Calculated properties

[r²SCAN+rVV10] methylated amorphous SiO2 as a model for SiOCH, with 2.8 Si–CH3 nm⁻² and 1.4 OH nm⁻², reaction O-H* + PH2(tBu) → O-PH2* + isobutane (PH2(tBu) = (tert-butyl)phosphine), 1.45 nm² cell (remark: one patch of a glass that a learned potential made; the slab may have a lower form): final-state (FS) bond length of the new P–O bond = 1.65 Å
[r²SCAN+rVV10] a-HfO2 (6.7 OH/nm²), reaction O-H* + PH2(tBu) → O-PH(tBu)* + H2 (PH2(tBu) = (tert-butyl)phosphine), 1.19 nm² cell (remark: one patch of a glass that a learned potential made; other bonds change too): final-state (FS) bond length of the new P–O bond = 1.55 Å
[r²SCAN+rVV10] amorphous Si2N2O surface terminated with 1.7 NH2, 3.4 OH and 3.4 NH groups per nm², reaction O-H* + PH3 → O-PH2* + H2, 1.18 nm² cell (remark: its edge-sharing tetrahedra may be unusually reactive; one patch of a glass that a learned potential made; the slab has a lower form): final-state (FS) bond length of the new P–O bond = 1.64 Å